compound	space group	case	theory	remark	formation energy from the elements [eV atom⁻¹]
tetragonal AcZnPO	P4/nmm	-	SevenNet-l3i5 (machine-learned potential)	-	-1.89
monoclinic Ba3SrCd4Sb4Br4	Pm	-	r²SCAN	doubtful: it includes the strain energy of another functional's geometry	-1.37
monoclinic KSnFBr2	P21/m	2D form, 1 layer	LDA	doubtful: it includes the strain energy of another functional's geometry	-1.83
MgPb3S4	R-3m	-	LDA	doubtful: it includes the strain energy of another functional's geometry	-0.78
Si3C	P-6m2	-	PET-OMat-S (machine-learned potential)	-	0.37
hexagonal MgNi6As4	P-6m2	-	LDA	doubtful: it includes the strain energy of another functional's geometry	-0.30
orthorhombic Ir8AgPtCu2	Imm2	-	r2SCAN+SOC	-	0.24
orthorhombic Ba3Pd2Ga2	Immm	-	WC	doubtful: it includes the strain energy of another functional's geometry	-0.58
Mg4IrPdGe2	P-6m2	-	r²SCAN	-	-0.50
MgCd2ZnTe4	Cm	-	MACE-MPA-0 (machine-learned potential)	-	-0.58
monoclinic SnPt3S2Se6	Pm	-	r2SCAN+D3(BJ)	-	-0.46
monoclinic Sr4RhPt	C2/c	-	PBEsol	-	-0.39